r2SCAN shifted to the HSE06 gap gives PbCuScS<sub>3</sub> (Cmcm) a theoretical absorption onset energy minus bandgap of 0.43 eV, a photon energy at which the direct absorption coefficient reaches 10 μm⁻¹ of 3.04 eV, an α<sub>direct</sub> at λ = 589 nm of 0.00 per μm and a theoretical maximum power conversion efficiency of a 0.5 μm thick solar cell from direct absorption of 10.5 %.
r2SCAN+rVV10 shifted to the HSE06 gap predicts that Cs3Np3ZrSe8 (R-3m) has a theoretical absorption onset energy minus bandgap of 0.26 eV, a photon energy at which the direct absorption coefficient reaches 10 μm⁻¹ of 1.80 eV, an α<sub>direct</sub> at λ = 589 nm of 14 per μm and a theoretical maximum power conversion efficiency of a 0.5 μm thick solar cell from direct absorption of 25.1 %.
r2SCAN shifted to the HSE06 gap predicts that La2TcO6 (P21/c) has a theoretical absorption onset energy minus bandgap of 0.18 eV, a photon energy at which the direct absorption coefficient reaches 10 μm⁻¹ of 1.71 eV, an α<sub>direct</sub> at λ = 589 nm of 4.5 per μm and a theoretical maximum power conversion efficiency of a 0.5 μm thick solar cell from direct absorption of 18.0 %.
r2SCAN shifted to the HSE06 gap predicts that AgMgPdF<sub>6</sub> (C2/c) has a theoretical absorption onset energy minus bandgap of 0.03 eV, a photon energy at which the direct absorption coefficient reaches 10 μm⁻¹ of 1.93 eV, an α<sub>direct</sub> at λ = 589 nm of 22 per μm and a theoretical maximum power conversion efficiency of a 0.5 μm thick solar cell from direct absorption of 27.3 %.
r2SCAN+rVV10 shifted to the HSE06 gap predicts that TlBeCrTe<sub>3</sub> (P2<sub>1</sub>/m) has a theoretical absorption onset energy minus bandgap of 0.34 eV, a photon energy at which the direct absorption coefficient reaches 10 μm⁻¹ of 1.53 eV, an α<sub>direct</sub> at λ = 589 nm of 29 per μm and a theoretical maximum power conversion efficiency of a 0.5 μm thick solar cell from direct absorption of 20.6 %.
r2SCAN shifted to the HSE06 gap predicts that Rb2HgNp3O12 (C2/m) has a theoretical absorption onset energy minus bandgap of 0.62 eV, a photon energy at which the direct absorption coefficient reaches 10 μm⁻¹ of 3.80 eV, an α<sub>direct</sub> at λ = 589 nm of 0.00 per μm and a theoretical maximum power conversion efficiency of a 0.5 μm thick solar cell from direct absorption of 2.2 %.
r2SCAN+rVV10 shifted to the HSE06 gap gives SrLaAgSe<sub>2</sub>S (Cmcm) a theoretical absorption onset energy minus bandgap of 0.54 eV, a photon energy at which the direct absorption coefficient reaches 10 μm⁻¹ of 3.38 eV, an α<sub>direct</sub> at λ = 589 nm of 0.00 per μm and a theoretical maximum power conversion efficiency of a 0.5 μm thick solar cell from direct absorption of 5.4 %.
r2SCAN+rVV10 shifted to the HSE06 gap predicts that TlCdBr<sub>2</sub>Cl (P4/mmm) has a theoretical absorption onset energy minus bandgap of 0.90 eV, a photon energy at which the direct absorption coefficient reaches 10 μm⁻¹ of 4.95 eV, an α<sub>direct</sub> at λ = 589 nm of 0.00 per μm and a theoretical maximum power conversion efficiency of a 0.5 μm thick solar cell from direct absorption of 1.7 %.
r2SCAN shifted to the HSE06 gap predicts that La<sub>2</sub>ZnS<sub>4</sub> (P2<sub>1</sub>/m) has a theoretical absorption onset energy minus bandgap of 1.36 eV, a photon energy at which the direct absorption coefficient reaches 10 μm⁻¹ of 3.35 eV, an α<sub>direct</sub> at λ = 589 nm of 0.046 per μm and a theoretical maximum power conversion efficiency of a 0.5 μm thick solar cell from direct absorption of 5.1 %.
r2SCAN+U shifted to the HSE06 gap gives MgCoTeO<sub>6</sub> (P312) a theoretical absorption onset energy minus bandgap of 0.19 eV, a photon energy at which the direct absorption coefficient reaches 10 μm⁻¹ of 2.93 eV, an α<sub>direct</sub> at λ = 589 nm of 0.00 per μm and a theoretical maximum power conversion efficiency of a 0.5 μm thick solar cell from direct absorption of 7.6 %.
r2SCAN+rVV10 shifted to the HSE06 gap gives CdAt<sub>2</sub> (P-3m1) a theoretical absorption onset energy minus bandgap of 0.24 eV, a photon energy at which the direct absorption coefficient reaches 10 μm⁻¹ of 3.01 eV, an α<sub>direct</sub> at λ = 589 nm of 0.00 per μm and a theoretical maximum power conversion efficiency of a 0.5 μm thick solar cell from direct absorption of 13.0 %.
r2SCAN shifted to the HSE06 gap predicts that Li<sub>3</sub>Sc<sub>2</sub>NpSe<sub>6</sub> (C2/m) has a theoretical absorption onset energy minus bandgap of 0.18 eV, a photon energy at which the direct absorption coefficient reaches 10 μm⁻¹ of 2.13 eV, an α<sub>direct</sub> at λ = 589 nm of 9.2 per μm and a theoretical maximum power conversion efficiency of a 0.5 μm thick solar cell from direct absorption of 24.3 %.
r2SCAN+rVV10 shifted to the HSE06 gap predicts that KGeH (P2<sub>1</sub>/m) has a theoretical absorption onset energy minus bandgap of 0.03 eV, a photon energy at which the direct absorption coefficient reaches 10 μm⁻¹ of 1.85 eV and a theoretical maximum power conversion efficiency of a 0.5 μm thick solar cell from direct absorption of 30.9 %.
r2SCAN+rVV10 shifted to the HSE06 gap gives Ga2SbSe4 (P4/nnc) a theoretical absorption onset energy minus bandgap of 0.20 eV, a photon energy at which the direct absorption coefficient reaches 10 μm⁻¹ of 2.75 eV, an α<sub>direct</sub> at λ = 589 nm of 0.00 per μm and a theoretical maximum power conversion efficiency of a 0.5 μm thick solar cell from direct absorption of 9.6 %.
r2SCAN+rVV10 shifted to the HSE06 gap gives C18H36I20N4 (P-1) a theoretical absorption onset energy minus bandgap of 0.09 eV, a photon energy at which the direct absorption coefficient reaches 10 μm⁻¹ of 1.99 eV, an α<sub>direct</sub> at λ = 589 nm of 12 per μm and a theoretical maximum power conversion efficiency of a 0.5 μm thick solar cell from direct absorption of 27.2 %.
r2SCAN+U+rVV10 shifted to the HSE06 gap gives KSrMnCl6 (C2/c) a theoretical absorption onset energy minus bandgap of 0.07 eV, a photon energy at which the direct absorption coefficient reaches 10 μm⁻¹ of 2.98 eV, an α<sub>direct</sub> at λ = 589 nm of 0.00 per μm and a theoretical maximum power conversion efficiency of a 0.5 μm thick solar cell from direct absorption of 11.4 %.